## corundum (aluminum(III) oxide), defect pair of a zinc-on-aluminum substitution and an yttrium-on-aluminum substitution, defect charge +2, electron spin 3/2, point symmetry ~C1
r²SCAN on HSE06 geometries results
remark: the ground state is unsure
total spin-up minus spin-down population of the Al atoms: -0.06 electrons
total spin-up minus spin-down population of the O atoms: 3.00 electrons
total spin-up minus spin-down population of the Y atoms: 0.01 electrons
total spin-up minus spin-down population of the Zn atoms: 0.05 electrons

## wurtzite aluminium nitride, defect pair of a calcium-on-aluminum substitution and a carbon-on-nitrogen substitution, charge state +1, total spin 1/2, point group approx. Cs
HSE06 hybrid DFT results
remark: this charge is never the stable one
total spin-up minus spin-down population of the Al atoms: -0.01 electrons
total spin-up minus spin-down population of the C atoms: -0.01 electrons
total spin-up minus spin-down population of the Ca atoms: 0.05 electrons
total spin-up minus spin-down population of the N atoms: 0.96 electrons